Simulation summary

1. In₃Al₂As₅ (space group Cm), arsenic-site tellurium (site 2 of 5), site fraction 1/15: r2SCAN substitutional energy 1.10 eV
2. GeSi₅ (space group Imm2), (100) facet, 3.9 Å layer with hydrogen surface passivation: PBEsol VBM depth below vacuum 5.04 eV
3. TaNbRu₂ (space group P4/mmm), (110) facet, 8.7 Å slab: PBE specific surface energy 2.36 J/m^2
4. In₂SeS (space group Pm): r2SCAN+D3(BJ) average layer-to-layer distance 8.307 angstrom
5. AuP2I (space group Pmma): LDA density of states within about 0.4 eV of the Fermi energy 0.521 states/eV per atom
6. Sn₂S₃Se (space group Cm): LDA V/N 22.3 Å³ per atom
7. diamond (carbon), (111) facet, 10.3 Å layer with hydrogen surface passivation: PBE EA 0.84 eV
8. In₄As₃Sb (space group I4̄2m): PBE+D3(BJ) highest zone-center phonon frequency of the computed cell 217.4 cm⁻¹
9. Mg₂Zn₃Te₅ (space group Cm), zinc-site silver (site 3 of 3), site fraction 1/9: LDA (remark: doubtful: it includes the strain energy of another functional's geometry) substitutional energy 1.30 eV
10. Ba₂SrTi₃O₉ (space group Amm2), neutral strontium antisite on the barium site (site 1 of 2), 30-site supercell, all Δμ = 0 relative to the elemental phases: PET-OMat-S (machine-learned potential) defect formation enthalpy ΔHf -0.25 eV
11. MgPbSeTe (space group R3m), neutral lithium in an interstitial position, 28-site supercell, all Δμ = 0 relative to the elemental phases: TPSS (remark: doubtful: it includes the strain energy of another functional's geometry) defect formation enthalpy ΔHf 0.04 eV
12. CsKS (space group F4̄3m): RPBE formation energy from the elements -1.17 eV per atom
13. In₅Ga₂P₇ (space group Cm), neutral vacancy on the phosphorus sublattice (site 1 of 4), cell size N_atoms = 28: PBE+D3(BJ) (remark: doubtful: the moment doesn't fit the electron count, so bands are partly filled on this k-mesh) net μ_spin per cell 0.870 Bohr magnetons, maximum site-projected spin moment 0.074 Bohr magnetons
14. CaCd₂P₂ (space group P3̄m1), (112̄0) facet, 8.5 Å slab: PBEsol VBM depth below vacuum 4.34 eV
15. SnPb₃Se₂Te₂ (space group C2/m), (100) facet, 21.6 Å slab: vdW-DF-C09 EA 3.60 eV
16. ZnS (space group Cmc21), As substituting for S, under -1% of biaxial strain in the (10-10) plane, 6.25% As: PBE+D3 net μ_spin per cell 0.926 Bohr magnetons, maximum site-projected spin moment 0.459 Bohr magnetons
17. Li₄NCl (space group R3̄m), (112̄0) facet, 7.2 Å slab: HSE06@PBE VBM depth below vacuum 4.30 eV
18. MoFe3 (space group P63/mmc), (0001) surface, 4.0 Å film: PBEsol net magnetization 0.19 Bohr magnetons per atom
19. breithauptite (NiSb) (space group P63/mmc), (10-10) surface, 10.3 Å film: LDA specific surface energy 1.27 J/m^2
20. Bi₂SeTe₂, atomically thin sheet: PBEsol theoretical energy gap 0.82 eV
21. LaNiZnSi (space group Cmmm): MACE-MPA-0 (machine-learned potential) K0 81 GPa
22. Fe₃CoB₂ (space group Fmm2): PBE net magnetization 1.06 Bohr magnetons per atom
23. CuZnS₂ (space group P4̄m2), zinc-site indium, 25% In-doped: PBEsol (remark: doubtful) density of states within about 0.4 eV of the Fermi energy 0.538 states/eV per atom
24. Rb2O6IBr (space group R3m): SevenNet-l3i5 (machine-learned potential) modulus of rigidity (Hill average) 9.34 GPa, E_Hill 23.72 GPa, elastic constant C11 36.29 GPa, elastic constant C12 13.00 GPa, elastic constant C13 11.11 GPa, elastic constant C33 19.29 GPa